First-principles data

* tetragonal MgCu2GeTe4 [I-42m, #121], (001) plane strained biaxially by +3%: PBEsol E_strain 8.545 meV atom⁻¹, ⟨σ_∥⟩ (tension positive) 1.592 GPa
* rhombohedral Li3MoO3F3 [R3, #146], (0001)-plane biaxial strain: +2%, cell clamped out of plane: HSE06 computed band gap 5.58 eV
* SiGeN2 [Pmn21]: HSE06 computed band gap 2.38 eV
* Zr4TiGa [P4/mmm]: HSE06 mean atomic volume 20.9 Å3/atom
* cubic Mo6Sn2O [Fm-3m, #225]: SG4 mean atomic volume 15.2 Å3/atom
* orthorhombic Pt3Pd3Ag3CdIn2 [Cmm2, #35]: PBEsol electronic density of states near the Fermi level (within about 0.4 eV) 0.284 states/eV per atom, Voigt–Reuss–Hill shear modulus 51.66 GPa, aggregate Young's modulus Y (VRH) 140.1 GPa, ν_H 0.356, longitudinal sound speed in the polycrystalline material 4.157 km/s, isotropic aggregate V_S 1.965 km/s
* Zr3Ti3C4 [C2]: r²SCAN electronic density of states near the Fermi level (within about 0.2 eV) 0.594 states/eV per atom
* rhombohedral Hf5GeN8 [R-3m, #166]: SevenNet-0 (machine-learned potential) Voigt–Reuss–Hill shear modulus 74.85 GPa, aggregate Young's modulus Y (VRH) 200.3 GPa, max. Γ phonon freq. (computed cell) 745.9 cm⁻¹, enthalpy of mixing ΔH_mix from the Fd-3m end members Ge3N4 and Hf3N4 61.03 meV atom⁻¹, ν_H 0.338, longitudinal sound speed in the polycrystalline material 5.540 km/s